First-principles data

According to r2SCAN-D4/SMD//B3LYP-D4 with no outer waters, the aqueous conversion of [Ce(HO2)(H2O)7]³⁺ (distorted capped square antiprismatic, singlet, ligand bound by 1 O and 1 OH, protonated at coordinated O) to [Ce(HO2)(H2O)8]³⁺ (bicapped square antiprismatic, singlet, ligand bound by 1 O and 1 OH, protonated at coordinated O) (balanced by liquid water; ligand, in any protonation state: peroxide) (remark: not checked against measurements) has a ΔG° at 25 °C of 13.9 kJ mol⁻¹.
According to ωB97X-D3(BJ), the gas-phase ligand exchange AlH(CH3)2 + SiCl4 → AlH(CH3)Cl + SiCl3CH3 has a new Al–Cl bond length in the first product of 2.10 angstrom, a BO_Mayer(Al–Cl) of the new bond in product 1 of 1.16, a Hirshfeld atomic charge of aluminum in product 1 of 0.55 e, a d(Si–C) of the new bond in the second product of 1.84 angstrom, a Mayer bond order (MBO) of the newly formed Si–C bond in the second product of 1.18 and a Hirshfeld partial charge q(Si) in the second product of 0.36 e.
At the r2SCAN level, a Ga atom (bonded to 4 O at 1.80 to 1.89 Å) (the higher in coupling of 2 such) in amorphous-phase InGaZnO4 (sample 7, generated by quenching, no defect introduced) (remark: such values missed their lab check; a learned potential made the glass; the sign means little, as η is near 1) shows a gallium-71 quadrupolar coupling C_Q of 12.7 MHz and a quadrupolar asymmetry parameter η_Q of 0.99.
At the rev-vdW-DF2 on r2SCAN+rVV10 geometries level, the reaction Si-O + HCl → Si-Cl + H-O of one molecule with one Si-O bond in OSG (SiCOH) with a Si-CH2-Si to Si-O-Si ratio of 1:3 (Si32C16O48H32 cell) (a single typical 1.62 Å bond between the attacked Si (bound to 3 O, 1 C) and the leaving O (bound to 2 Si, bond angle 142°)) (remark: not checked against measurements; the glass is a bond-switching model) shows an encounter complex energy relative to the infinitely separated molecule and glass of -0.18 eV.
At the PBEsol on r2SCAN geometries level, one impact of a neutral 14 eV Ar atom on graphite(0001) surface (incidence angle 45° from the surface normal, impact parameters 1.26 and 0.43 Å to two top-layer C atoms, slab at 0 K, at peak force on the projectile) (remark: not checked against measurements; one trajectory, not a mean) shows a potential energy relative to the slab at rest and the projectile at infinity of 4.04 eV.
According to HSE06, Ti in an interstitial position in cubic BAs (remark: a lower state may be missing; a charge may not be stable; this method missed its lab check) has an upper limit of the stable charge-state range of 2 e.
At the rev-vdW-DF2 level, the reaction H2* + Cl* → HCl* + H* on Si-terminated MnP-type RhSi(011) (axes b < a < c) (remark: not checked against measurements) shows a Δ_rE for separately adsorbed species of 0.79 eV.
At the HSE06 level, a Si vacancy near the interface of SiO2 on Si(110) (4.7 Å into the Si from interface 1, at a site bonded to 4 Si) (remark: one site in one model; one charge is only metastable; a nearby site is lower; a lower state of another sort isn't counted; this method missed its lab check) shows a Fermi level above the amorphous SiO2 VBM at which charge states +1 and 0 have equal formation energy of 3.37 eV and an E_CBM(a-SiO2) − ε(+1/0) of 4.10 eV.
According to r2SCAN, polar orthorhombic (Pca21) Hf0.5Zr0.5O2 with Gd on 3.12% of the cation sites and Ta on 3.12% of the cation sites (stress-free, one quasi-random Hf15Zr15GdTaO64 cell, uniform polarization reversal with oxygen crossing the cation planes, through Pbcm) (remark: not checked against measurements) has an energy barrier to polarisation reversal, ΔE_b of 159.0 meV per formula unit, an energy offset of the reversed-polarization state from the starting state, without dopant migration of 0.9 meV per formula unit and a switched charge density along c divided by two (P_s) of 68.7 μC cm⁻².
At the LAK on r2SCAN geometries level, an O atom (bonded to 3 Ga; 3.68 Å from the defect) at an O vacancy holding one H (charge +1; as H on metal; the missing O was bonded to 2 Ga and 2 Zn; nearest metals Ga at 1.9 Å, Zn at 2.0 Å, Zn at 2.3 Å, Ga at 2.4 Å and Ga at 3.2 Å) in amorphous Ga-Zn-O with Ga:Zn = 5:1 (remark: such values missed their lab check; a learned potential made the glass) shows an oxygen-17 quadrupolar coupling C_Q of 5.53 MHz.
According to PBEsol on r2SCAN+rVV10 geometries, rock-salt MgO with 4 Be for Mg in 16 formula units (one quasi-random cell, (111) film at -2% biaxial strain, space group P1, pseudocubic axes a ≤ b ≤ c) (remark: not checked against measurements; for one orientation of the dopants) has an average Born effective charge of Be along the a axis of 1.90 e, an average Born effective charge of Be along the b axis of 1.90 e, a mean Z*_cc(Be) of 1.83 e, an average Born effective charge of Mg along the a axis of 1.96 e, an average Born effective charge of Mg along the b axis of 1.96 e and a mean Z*_cc(Mg) of 1.98 e.
At the LAK on r2SCAN geometries level, an O atom (bonded to 1 Ga and 2 Zn at 1.81 to 1.93 Å) in amorphous Ga-Zn-O with Ga:Zn = 1:5 (sample 1, generated by quenching, no defect introduced) (remark: such values missed their lab check; a learned potential made the glass) shows an oxygen-17 quadrupolar coupling C_Q of 3.45 MHz.